{"compound": "CaLaMgTaO6", "space_group": "P-1, no. 2", "method": "r²SCAN", "bulk elastic modulus [GPa]": 154}
{"compound": "wurtzite BeTe", "space_group": "P63mc", "method": "r²SCAN", "bulk elastic modulus [GPa]": 59, "experiment": "BeTe (F-43m): bulk modulus = 66.8 GPa"}
{"compound": "Li5AsO", "space_group": "C2/m", "method": "r2SCAN+rVV10", "bulk elastic modulus [GPa]": 46}
{"compound": "Ac2Fe3Si4", "space_group": "Cmcm", "method": "r²SCAN", "bulk elastic modulus [GPa]": 83}
{"compound": "Nd4Cu5O11", "space_group": "C2/m", "method": "r2SCAN+U", "bulk elastic modulus [GPa]": 153}
{"compound": "BaCo2O3", "space_group": "Cmc21", "method": "r2SCAN+U", "bulk elastic modulus [GPa]": 95}
{"compound": "Co2B6O9ClF2(NO3)", "space_group": "R3, no. 146", "method": "r2SCAN+U+rVV10", "bulk elastic modulus [GPa]": 72}
{"compound": "olivine-type Mg2GeS4", "method": "r²SCAN", "bulk elastic modulus [GPa]": 58}
{"compound": "TaWOs4Al2", "space_group": "P4/mmm, no. 123", "method": "r²SCAN", "bulk elastic modulus [GPa]": 300}
{"compound": "Ca2SnS4", "space_group": "P2_1/m, no. 11", "method": "r²SCAN", "bulk elastic modulus [GPa]": 57}
{"compound": "TlCuFe2Se2S2", "space_group": "P2", "method": "r²SCAN", "bulk elastic modulus [GPa]": 22}
{"compound": "Co7B", "space_group": "Im-3m, no. 229", "method": "r²SCAN", "bulk elastic modulus [GPa]": 220}
{"compound": "Ag2MgZrO4", "space_group": "P2/m", "method": "r²SCAN", "bulk elastic modulus [GPa]": 124}
{"compound": "Fe9O10", "space_group": "P-1, no. 2", "method": "r2SCAN+U", "bulk elastic modulus [GPa]": 165}
{"compound": "FeCo2Pd2Pt", "space_group": "Cmmm, no. 65", "method": "r²SCAN", "bulk elastic modulus [GPa]": 188}
{"compound": "Zn2VN3", "space_group": "Cmc21", "method": "r²SCAN", "bulk elastic modulus [GPa]": 171}
{"compound": "Mn3Pd", "space_group": "Pm-3n, no. 223", "method": "r²SCAN", "bulk elastic modulus [GPa]": 106}
{"compound": "Co2Pd3", "space_group": "P4_132, no. 213", "method": "r²SCAN", "bulk elastic modulus [GPa]": 182}
{"compound": "LiSc2O2N", "space_group": "P-3m1", "method": "r2SCAN+rVV10", "bulk elastic modulus [GPa]": 140}
{"compound": "Hf3TaSb4", "space_group": "R3, no. 146", "method": "r²SCAN", "bulk elastic modulus [GPa]": 126}
{"compound": "CuFeRh2O5", "space_group": "Cmc21", "method": "r2SCAN+U+rVV10", "bulk elastic modulus [GPa]": 165}
{"compound": "LiV2Co2Pd7", "space_group": "P4/mmm, no. 123", "method": "PBEsol", "bulk elastic modulus [GPa]": 185}
{"compound": "ReN2", "space_group": "P21/c", "method": "r²SCAN", "bulk elastic modulus [GPa]": 408}
{"compound": "CrVOI2", "space_group": "P42/mmc", "method": "r²SCAN", "bulk elastic modulus [GPa]": 25}